Calculated properties

compound & symmetry & case & theory & remark & surface energy [J/m²] \\
\hline
SmPt4In & F-43m & (110) facet & DFT-r2SCAN & - & 1.37 \\
Cu2Cd3Ge4S12 & I-4 & (103) facet, another cut & DFT-r2SCAN & may be polar & 0.54 \\